| Formula | Space group | Functional | Remark | Calculated direct band gap [eV] | expt. |
|---|---|---|---|---|---|
| ZnEuGeS4 | Fddd, orthorhombic | HSE06+D3 | - | 0.95 | ZnEuGeS4 (orthorhombic, Fdd2): band gap 2.26 eV (single crystal) |
| NbTbBa2O6 | I4/m, tetragonal | PBE0 | 4f levels left out | 5.41 | - |